bismuth selenide (Bi2Se3), two-dimensional structure, double layer, interlayer rotation 180°, Se–Se eclipsed across the interface
functional: r²SCAN+rVV10
theoretical band gap: 0.97 eV

InGaSeTe, sheet
functional: PBE+D4
remark: doubtful
electron affinity: 3.69 eV

cadmium iodide (CdI2), two-dimensional structure
functional: DFT (LDA)
theoretical smallest direct gap: 2.688 eV

ordered Ta0.5Nb0.5As0.5P0.5 (Pm, #6), 2/2 superlattice
functional: SevenNet-0 (machine-learned potential)
bulk modulus: 171 GPa